DFT results

With PBEsol+SOC, we obtain for the (100) surface of PtNi4Cu4 in I4/mmm (3.8 Å film) a surface formation energy of 2.28 J m-2.
With HSE06, we obtain for BaSn2Te3 in C2/c an a-axis length of 14.86 Å, a lattice parameter b of 6.786 Å, a c of 9.324 Å, a density of 5.638 g cm⁻³, a ⟨dNN⟩ of 3.106 Å and a conventional unit cell angle β of 108.4 degrees.